Calculated properties

Task: estimate the MACE-MPA-0 (machine-learned potential) result for SrMgO4 in C2 ((100) plane strained biaxially by +1%).
Answer: E(ε) − E(0) 1.277 meV atom⁻¹ and average in-plane stress (σxx + σyy)/2 (tensile > 0) 1.593 GPa